{"formula": "La6AgIn3Te14", "sg": "P3", "case": "temperature: 300", "xc": "Boltzmann equation in r²SCAN", "average κ_L at 300 K (BTE, r2SCAN) [W m-1 K-1]": 0.50, "300 K lattice thermal conductivity (LTC) in the lowest-κ direction from r2SCAN Boltzmann transport calculations [W m-1 K-1]": 0.45, "ratio of κ_L in the most conductive direction to that in the least conductive at 300 K (Boltzmann transport, r²SCAN)": 1.17, "average frequency-normalised phonon broadening at 300 K at the r2SCAN level [%]": 3.0, "relative coherence contribution to the lattice thermal conductivity at 300 K (r2SCAN) [%]": 29}